First-principles data

compound; space group; method; result
Sc3Ge2; P4/mbm; DFT-r2SCAN; atomic volume 20.0 Å³/atom
Sn3InNb12; Pmmm; DFT-PBEsol; magnetization M 0.00 μ_B/atom
HfSc4N5; Immm; DFT-r2SCAN; "shear modulus 179 GPa; E-modulus 424 GPa"
Y15MnO16(O2)8; Cm; DFT-HSE06; calculated band gap 3.35 eV